DFT results

Formula; Space group; Functional; Remark; Result
Ge2Mo3C3Sn2; P3m1; rev-vdW-DF2; -; volume per atom 17.6 Å³ per atom
magnesium hafnate (MgHfO3); No. 148; r²SCAN; doubtful: it includes the strain energy of another functional's geometry; formation energy -3.51 eV/atom